Al₂BN₃ (#38) by optB86b-vdW (remark: doubtful: it includes the strain energy of another functional's geometry) => energy relative to the composition-weighted average of BN and AlN in their P-6m2 forms 113.8 meV per atom
Al5BN6 (P-62m) by rVV10 (remark: doubtful: the cell and its end members may not have kept one structure) => energy relative to the composition-weighted average of BN and AlN in their P-6m2 forms 114.3 meV per atom